Computed values

Crystal & Symmetry & System & Functional & Remark & Result \\
\hline
Zn9In(CN2)10 & P1 & (010) surface & r²SCAN & may be polar & E$_{surf}$ 0.68 J/m^2 \\
Li1 Mo16 O56 Tc1 Zn6 & P1 & - & r²SCAN & the magnetic order is undecided & largest site-resolved magnetic moment 0.84 Bohr magnetons; volume magnetization μ$_{0M}$ 0.02 T; energy change from FM to the most stable non-FM ordering 0.0 meV per magnetic atom \\